## a-SiO₂ with 4.1 F atoms/nm², etch step (*O)2SiF2 + HF(g) + HF(g) → (*O)SiF3 + *OH + HF(g) (HF breaking the Si-O back bond, with a second HF as the proton's relay), Si center, neighbors before reaction F (1.56 Å), F (1.58 Å), O (1.60 Å) and O (1.61 Å), scission of the 1.61 Å bond, 1.45 nm² cell
r²SCAN+rVV10 results
remark: this method missed its lab check on barriers; one patch of a glass that a learned potential made; one site of one small amorphous model; the surface is metastable, as it has a lower form
ΔE‡ measured from the separated reactants: -0.14 eV
reverse barrier from the adsorbed products: 0.76 eV

## amorphous Si₃N₄ with surface densities of 4.3 NH₂ and 4.3 NH per nm², reaction [C5H9O2]* + Ru(tmm)(CO)3 → [C5H9O2]Ru(tmm)(CO)2* + CO (Ru(tmm)(CO)3 = tricarbonyl(trimethylenemethane)ruthenium) at a full inhibitor layer of pivalic acid (bound by tBuCOOH + NH2* → C5H9O2* + NH3; 3.4 per nm²), less one molecule per cell,, lateral cell area: 1.16 nm²
r²SCAN+rVV10 results
remark: not checked against measurements; its edge-sharing tetrahedra may be unusually reactive; one patch of a glass that a learned potential made; the slab has a lower form
transition-state energy referenced to the reactants at infinite separation: 1.18 eV
transition-state energy relative to the adsorbed state: 1.90 eV
reaction energy to the adsorbed products, relative to the separated reactants: 0.91 eV
energy of the separated products relative to the separated reactants: 0.92 eV